Computed values

Crystal, System, Method, Remark, Result
"H/Ge(110) surface, H-covered everywhere but the reaction site", "reaction CH3* + H* → CH4(g) (recombinative desorption) at two bonded surface atoms (Ge-CH3 and Sn-H), 1.36 nm² slab cell", transition-state theory on r2SCAN+rVV10, this method missed its lab check on barriers; a higher saddle may lie on the way; the surface rearranged as it relaxed, log10(k/s⁻¹) at 300 °C -4.8; log10(k/s⁻¹) at 400 °C -2.1; log10(k/s⁻¹) at 500 °C 0.0
otherwise H-passivated Si(001)-2×1 surface, "reaction SiH3CH3(g) → SiH3* + CH3* (dissociative adsorption; SiH3 goes to the Ge atom and CH3 to the Si atom) at the two atoms of one dimer (bare Si and bare Ge), 2.36 nm² slab cell", transition-state theory on ωB97M-V//r2SCAN+rVV10 with a CCSD(T) cluster correction, r2SCAN+rVV10 missed its lab check on barriers, "log10 k (s⁻¹) for barrier crossing from the adsorbed state, 800 °C 5.1; log10 k (s⁻¹) for barrier crossing from the adsorbed state, 1000 °C 6.2"
otherwise H-covered Si(001)-2×1 with rebonded SB steps, "reaction GeCl4(g) → GeCl3* + Cl* (dissociative adsorption) at two neighbouring rebonded atoms at a step's foot (bare Si and bare Si), 4.73 nm² cell", transition-state theory on r2SCAN+rVV10, this method missed its lab check on barriers; a lower path may exist, "log10 k (s⁻¹) for barrier crossing from the adsorbed state, 800 °C 11.8; log10 k (s⁻¹) for barrier crossing from the adsorbed state, 1000 °C 11.9"
low-cristobalite SiO2(101) carrying 4.9 NH2 per 100 Å², "reaction N-H* + SiCl4 → N-SiCl3* + HCl (first ligand exchange), periodic cell with a 1.63 nm² cross section", transition-state theory on HSE06-D3(BJ)//r2SCAN+rVV10, "r2SCAN+rVV10 missed its lab check on barriers; the surface is metastable, as it has a lower form", "log10 k for the surface reaction of the adsorbed reactant (k in s⁻¹, 300 °C) 10.7; log10 k for the surface reaction of the adsorbed reactant (k in s⁻¹, 400 °C) 11.0"
unpassivated clean GaN(10-10) surface, "reaction NH3(g) → NH2* + H* (dissociative adsorption; NH2 goes to the Al atom and H to the N atom) at two bonded surface atoms (bare Al and bare N), 1.32 nm² slab cell", transition-state theory on RPBE//r2SCAN+rVV10, r2SCAN+rVV10 missed its lab check on barriers, "log10 k (s⁻¹) for barrier crossing from the adsorbed state, 700 °C 10.0; log10 k (s⁻¹) for barrier crossing from the adsorbed state, 900 °C 10.6; log10 k (s⁻¹) for barrier crossing from the adsorbed state, 1100 °C 11.0"
β-Si3N4(0001) with 6.0 NH2 and 6.0 NH per nm², "reaction N-H* + MoCl5 → N-MoCl4* + HCl (first ligand exchange), 1.50 nm² cell", transition-state theory on rev-vdW-DF2//r2SCAN+rVV10, r2SCAN+rVV10 missed its lab check on barriers; a lower path may exist, "log10 k (s⁻¹) for barrier crossing from the adsorbed state, 100 °C 6.0; log10 k (s⁻¹) for barrier crossing from the adsorbed state, 200 °C 7.2; log10 k (s⁻¹) for barrier crossing from the adsorbed state, 300 °C 8.0; log10 k (s⁻¹) for barrier crossing from the adsorbed state, 400 °C 8.6"
"clean Si(001)-2×1, strained by −3.0% in its plane", "reaction Sb (second layer) + Si (top layer) → Sb (top layer) + Si (second layer) (direct exchange between the top two layers; the two bonded atoms swap places directly, with no adatom or vacancy to help), 2.22 nm² cell", transition-state theory on r2SCAN+rVV10, not checked against measurements, log10(k/s⁻¹) at 400 °C 9.3; log10(k/s⁻¹) at 600 °C 10.2; log10(k/s⁻¹) at 800 °C 10.7; log10(k/s⁻¹) at 1000 °C 11.1
Al-adatom-stabilized clean AlN(000-1)-(2×2) surface, "reaction NH3(g) → NH2* + H* (dissociative adsorption; NH2 goes to the Al adatom and H to the N rest atom) at an adatom and the nearest rest atom (bare Al and bare N), 1.00 nm² slab cell", transition-state theory on HSE06-D3(BJ)//r2SCAN+rVV10, r2SCAN+rVV10 missed its lab check on barriers, "log10 k (s⁻¹) for barrier crossing from the adsorbed state, 1100 °C 10.6; log10 k (s⁻¹) for barrier crossing from the adsorbed state, 1350 °C 10.8; log10 k (s⁻¹) for barrier crossing from the adsorbed state, 1600 °C 10.9"
"Ru(0001), with a quarter layer of O in hcp hollows (2×2)", "reaction MoO2Cl2 → MoO2Cl* + Cl* (dissociative adsorption), 1.01 nm² cell", transition-state theory on rev-vdW-DF2//r2SCAN+rVV10, r2SCAN+rVV10 missed its lab check on barriers; a barrierless path may exist; the path was followed in a higher electronic state, "log10 k (s⁻¹) for barrier crossing from the adsorbed state, 100 °C 9.1; log10 k (s⁻¹) for barrier crossing from the adsorbed state, 200 °C 9.9; log10 k (s⁻¹) for barrier crossing from the adsorbed state, 300 °C 10.5; log10 k (s⁻¹) for barrier crossing from the adsorbed state, 400 °C 10.8"
monoclinic ZrO2(-111) with a bridging hydroxyl coverage of 4.5 OH/nm², "reaction O-H* + Zr(NMe2)4 → O-Zr(NMe2)3* + HNMe2 (first ligand exchange), 1.33 nm² slab cell", transition-state theory on r2SCAN+rVV10, this method missed its lab check on barriers; a higher saddle may lie on the way; a lower path may exist, "log10 k (s⁻¹) for barrier crossing from the adsorbed state, 100 °C 8.3; log10 k (s⁻¹) for barrier crossing from the adsorbed state, 200 °C 9.3; log10 k (s⁻¹) for barrier crossing from the adsorbed state, 300 °C 10.0; log10 k (s⁻¹) for barrier crossing from the adsorbed state, 400 °C 10.4"
clean Ge(001)-2×1, "reaction P (second layer) + Ge (top layer) → P (top layer) + Ge (second layer) (direct exchange between the top two layers; the two bonded atoms swap places directly, with no adatom or vacancy to help), 2.56 nm² cell", transition-state theory on rev-vdW-DF2//r2SCAN+rVV10, not checked against measurements; its electronic state is in doubt, decadic logarithm of the kinetic constant in 1/s for an intermediate crossing the barrier at 300 °C 1.9; decadic logarithm of the kinetic constant in 1/s for an intermediate crossing the barrier at 400 °C 3.6; decadic logarithm of the kinetic constant in 1/s for an intermediate crossing the barrier at 500 °C 4.9
otherwise H-covered GaN(0001)-2×2 with N adatoms, "reaction CH3* + H* → CH4(g) (recombinative desorption) at an adatom and the nearest rest atom (N-CH3 and Ga-H), 1.05 nm² cell", transition-state theory on HSE06-D3(BJ)//r2SCAN+rVV10, r2SCAN+rVV10 missed its lab check on barriers; a spin crossing wasn't calculated; its electronic state is in doubt, log10(k/s⁻¹) at 700 °C -4.4; log10(k/s⁻¹) at 900 °C -0.9; log10(k/s⁻¹) at 1100 °C 1.6
unpassivated clean AlN(10-10) surface, "reaction Ge (adatom) + Al (top layer) → Ge (top layer) + Al (adatom) (an adatom's exchange into the top layer), 1.23 nm² slab cell", transition-state theory on RPBE//r2SCAN+rVV10, not checked against measurements, log10(k/s⁻¹) at 1100 °C 4.6; log10(k/s⁻¹) at 1350 °C 5.8; log10(k/s⁻¹) at 1600 °C 6.8
Mo(110) at a terrace loading of 3.6 F/nm², "etch step *MoO2F + *F → MoO2F2(g) (the Mo is an adatom, and takes F from the terrace), lateral cell area of 1.12 nm²", transition-state theory on r2SCAN+rVV10, not checked against measurements; the products lie above the transition state, log10(k [s⁻¹]) from the initial minimum at 25 °C 0.0; log10(k [s⁻¹]) from the initial minimum at 250 °C 5.5; log10(k [s⁻¹]) from the initial minimum at 600 °C 8.4
bare TiN(100) surface, "reaction HfCl4 → HfCl3* + Cl* (dissociative adsorption), 1.16 nm² slab cell", transition-state theory on r2SCAN+rVV10, this method missed its lab check on barriers; its electronic state is in doubt, "log10 k (s⁻¹) for barrier crossing from the adsorbed state, 100 °C -8.6; log10 k (s⁻¹) for barrier crossing from the adsorbed state, 200 °C -3.9; log10 k (s⁻¹) for barrier crossing from the adsorbed state, 300 °C -0.9; log10 k (s⁻¹) for barrier crossing from the adsorbed state, 400 °C 1.2"
bare ZrN(100) surface, "etch step *NH + HBr(g) → Br (on 1 Zr) + *NH-H (HBr splitting its H-Br bond; once the site has reacted with 1 HBr), lateral cell area of 1.36 nm²", transition-state theory on r2SCAN+rVV10, not checked against measurements; a barrierless path may exist, "log10 k (k in s⁻¹) at 25 °C, starting from the adsorbed state 4.8; log10 k (k in s⁻¹) at 250 °C, starting from the adsorbed state 8.4; log10 k (k in s⁻¹) at 600 °C, starting from the adsorbed state 10.3"